DFT (r2SCAN) gives orthorhombic NbW2B4 in Immm a DOS at the Fermi level of 0.30 per eV per atom.

r2SCAN+rVV10 gives monoclinic La6Si2BiTe3 in C2/m a mean energy of the filled tellurium 5p states measured from the Fermi level of -3.42 eV.

DFT (r2SCAN) predicts that tetragonal La3Cu4P4F2 in I4/mmm has an intensity reflection coefficient at 450 nm of 40 %, an intensity reflection coefficient at 550 nm of 47 %, an intensity reflection coefficient at 633 nm of 44 % and an intensity reflection coefficient at 650 nm of 43 %.

r2SCAN+U+rVV10 predicts that hexagonal cesium nickel tribromide in P6_3/mmc has a 5p orbital population per Cs atom (occupied states) of 6.0, an occupied Cs 5p band center relative to the valence band maximum of -6.67 eV, a 3d orbital population per Ni atom (occupied states) of 8.3, an occupied Ni 3d band center relative to the valence band maximum of -3.27 eV, a 4p orbital population per Br atom (occupied states) of 5.6 and an occupied Br 4p band center relative to the valence band maximum of -1.50 eV.

r2SCAN+U gives monoclinic Ni2PtF8 in C2/m an electron effective mass along [010] of 1.6 m0, an electron m* at 3° relative to the a axis of 5.2 m0 and a m_e* at 3° from the ab-plane normal of 20 m0.

r2SCAN+U predicts that triclinic Mg2ScWO6 in P1 has a C24 of -0.4 GPa, a C25 of 0.0 GPa, a C26 of -3.7 GPa, a C34 of 1.8 GPa, a C35 of -0.4 GPa and a C36 of -2.3 GPa.

r2SCAN+U gives monoclinic CuMnV4O12 in C2 a principal component of the electric field gradient at the copper site of -19.0 ×10²¹ V/m², an EFG asymmetry (Cu) of 0.06, an absolute value of eQV_zz/h at the copper nucleus of 101 MHz, a highest Cu NQR frequency of 50.6 MHz, a principal component of the electric field gradient at the manganese site of 5.51 ×10²¹ V/m² and an EFG asymmetry (Mn) of 0.25.

r2SCAN+rVV10 predicts that TiSbTe4 in C2/m has a DOS at the Fermi level of 0.52 per eV per atom.

r2SCAN shifted to the HSE06 gap predicts that monoclinic Cs4UO2(CO3)3 in C2/c has an energy at which direct absorption first reaches 1 per micrometre of 4.18 eV, a calculated onset–gap separation (E_onset − E_gap) of 0.00 eV, an energy at which direct absorption first reaches 10 per micrometre of 4.95 eV, a direct absorption coefficient at 589 nm of 0.00 per μm and a theoretical maximum power conversion efficiency of a 0.5 μm thick solar cell from direct absorption of 0.0 %.

r2SCAN+rVV10 gives orthorhombic YSn2Te4 in Cmcm an ε_2^inter(0.5 eV) of 15, an ε_2^inter(0.75 eV) of 8.6, an ε_2^inter(1 eV) of 5.0, an ε_2^inter(1.25 eV) of 5.1, an ε_2^inter(1.5 eV) of 7.2 and an ε_2^inter(2 eV) of 22.

r2SCAN+rVV10 gives tetragonal HgSnAs2 in I-42d a solar absorptance α_s (opaque) of 58 %, a visible transmittance T_vis at a film thickness of 10 nm of 38 %, a hyperbolic bandwidth of 0.00 eV and a mean interband ε″ (800–2500 nm) of 10.

DFT (r2SCAN) predicts that tetragonal IrCuGa4 in I4_1/amd has a DOS at the Fermi level (SOC included) of 0.37 per eV per atom.

DFT (r2SCAN) predicts that cubic ScFe2 in Fd-3m has a plasma frequency ω_p of 3.56 eV, a Fermi-surface rms average of v_F of 3.35 ×10⁵ m/s, a bulk resistivity × electron mean free path of 15.1 ×10⁻¹⁶ Ω m² and a degree of transport spin polarisation of 39 %.

DFT (r2SCAN) predicts that cubic CaPdAg4 in F-43m has a σ_abs/V for a small spherical nanoparticle in water at λ = 400–700 nm of 30 μm²/μm³ and a σ_abs/V for a small spherical nanoparticle in water at λ = 700–1350 nm of 3.4 μm²/μm³.

DFT (r2SCAN) gives V2WRu in P4/mmm a formation energy from the elements of -0.26 eV/atom.

DFT (r2SCAN) gives tetragonal NiRuAl2 in P4/mmm an ε_2^inter(3 eV) of 9.3 and an ε_2^inter(5 eV) of 6.9.

DFT (r2SCAN) predicts that hexagonal Y3RhIn5 in P-62m has an orbital-resolved DOS at E_F for Y 4d (eV⁻¹ per Y atom) of 0.45, an orbital-resolved DOS at E_F for Rh 4d (eV⁻¹ per Rh atom) of 0.23, an orbital-resolved DOS at E_F for In 5s (eV⁻¹ per In atom) of 0.022 and an orbital-resolved DOS at E_F for In 5p (eV⁻¹ per In atom) of 0.21.

r2SCAN + spin-orbit coupling gives rhombohedral K3Tl3MgBr8 in R-3m a spin-orbit-induced spin splitting in the valence band of 0.00 meV, a spin-splitting parameter α of the valence band of 0.00 eV Å, a spin splitting of the conduction band of 0.00 meV and a conduction band spin splitting parameter α_c of 0.00 eV Å.

DFT (r2SCAN) gives Ti9NbZn2 in P4/mmm a 3d orbital population per Ti atom (occupied states) of 3.0, a mean energy of the filled titanium 3d states measured from the Fermi level of -1.27 eV, a 4d orbital population per Nb atom (occupied states) of 4.5, a mean energy of the filled niobium 4d states measured from the Fermi level of -1.81 eV, a 3d orbital population per Zn atom (occupied states) of 9.9 and a mean energy of the filled zinc 3d states measured from the Fermi level of -7.02 eV.

DFT (r2SCAN) gives orthorhombic Al2SiO4F2 in Pnma an average Al Bader charge of 2.62 e, an average Si Bader charge of 3.33 e, an average O Bader charge of -1.69 e and an average F Bader charge of -0.91 e.

DFT (r2SCAN) predicts that monoclinic La3Al2Si4 in C2/m has a shear modulus μ of 49.1 GPa, an elastic modulus of 122 GPa, a Poisson's ratio ν of 0.25, a D_calc of 4.76 g/cc, a bulk modulus of 79.0 GPa and a universal anisotropy index A^U of 0.40.

DFT (r2SCAN) gives monoclinic Sr2PtIrO6 in C2/m a formation energy from the elements of -1.77 eV/atom.

DFT (r2SCAN) gives cubic CdRh2S4 in Fd-3m a Rh–S nearest-neighbor distance of 2.38 Å and a Cd–S nearest-neighbor distance of 2.52 Å.

DFT (r2SCAN) predicts that monoclinic Ba8AgAu4 in C2/m has an average Ba Bader charge of 0.93 e, an average Ag Bader charge of -1.51 e and an average Au Bader charge of -1.48 e.